[r2SCAN] Nd2Zn15Ge2 (#166): interband ε2 (0.5 eV) = 94, interband ε2 (0.75 eV) = 85, interband ε2 (1 eV) = 48, interband ε2 (1.25 eV) = 37, interband ε2 (1.5 eV) = 36, interband ε2 (2 eV) = 29